DFT results

| compound | space group | system | method | remark | result |
|---|---|---|---|---|---|
| free-standing (001) slab of monoclinic (P21/c) ZrO$_{2}$ with 6 cation layers | - | 1 Sn_Zr in a bare 2×1 cell of 54 Å², dopants in the first subsurface cation layer | one-shot HSE06 on r²SCAN+rVV10 orbitals and geometries | not checked against measurements | solution energy (taking up rutile SnO2 and giving off monoclinic ZrO2) 0.316 eV per Sn |
| amorphous Ga-Zn oxide (Ga:Zn = 5:1) | - | O atom (bonded to 3 Ga at 1.84 to 1.94 Å), defect-free, quenched sample 5 | LAK on r²SCAN geometries | such values missed their lab check; a learned potential made the glass | NQCC C_Q for ¹⁷O 5.08 MHz |
| B_Si + H near the 4H-SiC/SiO$_{2}$ interface (polar faces) | - | at a depth of 3.7 Å in 4H-SiC, measured from interface 1 between its Si face (0001) and SiO$_{2}$ | TASK | one site in one model; one charge is only metastable; the same calculation in HSE06 missed its lab check | thermodynamic charge-state transition energy (0/-1) measured from the valence band top of 4H-SiC 3.34 eV |
| GeSe glass | - | reaction Ge-Se + H2O → Ge-OH + H-Se of one molecule with one Ge-Se bond, at one 2.47 Å bond picked as typical, with the attacked Ge bonded to 2 Se and 2 Ge, and the leaving Se to 3 Ge at angles of 111° and 116° to the bond | PBE0-D3(BJ) on r²SCAN+rVV10 geometries | not checked against measurements; a learned potential made the glass | energy of the pre-reaction complex relative to the gas-phase molecule and the bare glass -0.16 eV |
| the reaction Si3H8* → SiH3SiH2* + SiH3* on Si-terminated CoSi2(111) precovered with 1.8 PF3 per nm² | - | 1.12 nm² cell | harmonic transition-state theory on RPBE//rev-vdW-DF2 | - | log10 of the reactive sticking coefficient at 300 °C, neglecting site blocking by the layer -18.2 |
| Pt(111)/wz-Al$_{0.67}$Sc$_{0.33}$N(0001)/Pt(111) heterostructure under short-circuit conditions | - | thickness 8 cation planes, zigzag-ordered alloy, fcc Pt electrode strained to the film, abrupt single-domain model, top-interface electrode layer adjacent to the film made entirely of Ru, polarization oriented toward the top interface | LDA on r²SCAN+rVV10 geometries | not checked against measurements | shift of the top interface's electron barrier from the unmodified interface's -0.35 eV |
| initially bare α-Al2O3(0001), after replacing 5.1 O per nm² by 2 Cl each | - | reaction O(surface) + 2 HCl(g) → 2 Cl(surface) + H2O(g), 1.37 nm² cell | r²SCAN+rVV10 | not checked against measurements; a rebuilt layer, which a real surface needn't reach | ΔE$_{r}$ averaged over the coverage interval starting at 2.9 nm⁻² and ending at this coverage 0.16 eV |
| amorphous In-Zn oxide (In:Zn = 2:1) | - | O atom (of a hydroxyl; neighbours In at 2.19 Å (which has 6 O), In at 2.22 Å (6 O), In at 2.25 Å (6 O); H at 1.012 Å; 1.01 Å from the defect) at interstitial H (charge +1; as a hydroxyl; nearest metals In at 2.6 Å, In at 2.7 Å, In at 2.8 Å, In at 2.9 Å and In at 3.0 Å) | HSE06 on r²SCAN geometries | such values missed their lab check; a learned potential made the glass | NQCC C_Q for ¹⁷O -4.27 MHz; quadrupolar asymmetry parameter η$_{Q}$ 0.27 |
| In-Ga-Zn oxide (amorphous, 2:3:1 metal atomic ratio) | - | O atom (bonded to 2 In, 1 Ga and 1 Zn; 3.72 Å from the defect) at an O vacancy with one H 5.5 Å away (charge +1; as H on metal; the missing O was bonded to 1 In and 2 Ga; the metals nearest to the vacant site are Ga at 1.8 Å, Ga at 2.1 Å, In at 2.3 Å, Ga at 2.8 Å and Ga at 3.3 Å) | DFT-r2SCAN | such values missed their lab check; a learned potential made the glass; the sign means little, as η is near 1 | NQCC C_Q for ¹⁷O -2.29 MHz; quadrupolar asymmetry parameter η$_{Q}$ 0.92 |
| gas-phase protolysis MoHCp(CO)3 + HCOOH → Mo(HCOO)Cp(CO)3 + H2 | - | - | r²SCAN-D4//ωB97X-D3(BJ) | the same calculation in ωB97M-V missed its lab check on activation energies | ΔH‡(298 K) relative to separated reactants on the singlet surface 160.1 kJ mol⁻¹ |
| a-InGaZnO$_{4}$ obtained at a quenching rate of 3 K ps⁻¹ | - | Ga atom (bonded to 5 O; to 4 O without the defect; 3.65 Å from the defect) at an O vacancy with one H 3.7 Å away (charge -1; as H on metal; the missing O was bonded to 1 In, 1 Ga and 2 Zn; the metals nearest to the vacant site are Ga at 1.2 Å, Ga at 1.7 Å, Ga at 2.8 Å, Zn at 3.0 Å and In at 3.3 Å) | HSE06 on r²SCAN geometries | such values missed their lab check; a learned potential made the glass; it may ionize in a larger cell; metals trap two of the electrons, and in HSE06 such forms are almost never as stable as charge +1 | ⁷¹Ga NMR quadrupolar coupling parameter C_Q 18.6 MHz |
| a-InGaO (In:Ga = 1:1) | - | Ga atom (bonded to 4 O; 3.64 Å from the defect) at an O vacancy holding one H (charge +1; as H on metal; the missing O was bonded to 2 In and 1 Ga; nearest metals Ga at 1.7 Å, In at 2.2 Å, In at 2.3 Å, In at 3.6 Å and In at 3.7 Å) | LAK on r²SCAN geometries | such values missed their lab check; a learned potential made the glass; the sign means little, as η is near 1 | ⁷¹Ga NMR quadrupolar coupling parameter C_Q -19.0 MHz |
| 4H-SiC | P63mc | Ca on C's site, 4H polytype, hexagonal (h) C site, charge +3, 1 unpaired electron, Ca relaxed off the site, no free-carrier scattering, 1e20 defects/cm³ | r²SCAN + T-matrix and Boltzmann transport | this method missed its lab check on dopants that give free carriers; the defect's scattering is probably a little low; leaves out scattering by the defect's spin or reorientation; rough, as its electronic state depends on the k-points | average phonon-defect scattering rate at 2 THz 1.8 ns⁻¹; average phonon-defect scattering rate at 3 THz 170 ns⁻¹; average phonon-defect scattering rate at 4 THz 94 ns⁻¹; average phonon-defect scattering rate at 6 THz 170 ns⁻¹; average phonon-defect scattering rate at 8 THz 200 ns⁻¹; average phonon-defect scattering rate at 12 THz 190 ns⁻¹ |
| alpha-quartz GeO2 | P3121 | Si on Ge's site next to Si on Ge's site, charge 0, C1 symmetry, local vibrational mode: the 2nd highest of 16 | DFT-r2SCAN | its lab check passed, but had no case like this | vibrational frequency in the harmonic approximation 1045 cm-1; harmonic vibrational wavenumber with ³⁰Si substituted for ²⁸Si at both Si atoms of the defect 1041 cm-1 |
| additional H atom in a-Cu$_{60}$Zr$_{40}$ | - | most favorable site in a single supercell, 2.07, 2.12, 2.12 and 2.14 Å from nearby Zr atoms, zero-point energy not included | RPBE on rescaled r²SCAN geometries | the same calculation in r2SCAN missed its lab check on diffusion barriers; a learned potential made the glass | dissolution energy per atom from gaseous H$_{2}$ at the most stable site -0.67 eV |
| hexagonal La$_{2}$O$_{3}$ | P-3m1 | Cr$_{La}$ defect, total magnetic moment 4 μB for q = -1 and 5 μB for q = -2, metastable configuration at q = -1 | DFT-r2SCAN | one charge is never the lowest (negative U); the spin is unsure; the host also self-traps holes; from an extrapolated curve; such barriers missed their lab check, and real ones can be far lower | classical hole-capture energy barrier from the crossing of the configuration-coordinate curves, initial charge -2 1.74 eV |